{"formula": "rearranged form of amorphous HfO2 with F, then modified (added HF: 1.7 per nm²)", "case": "recoil ejection of HfF5 from the surface, kick along the outward normal to the group HfF5 as a whole with ligands that it shared with its neighbours, which has 1 Hf-O and 4 F-Hf bonds to the surface and whose Hf lies 1.84 Å below the highest atom, 1.19 nm² cell at 0 K", "xc": "DFT-r2SCAN", "remark": "a learned potential made the glass", "pre-recoil average Bader net charge of the oxygen atoms bonded to it [e]": -1.28}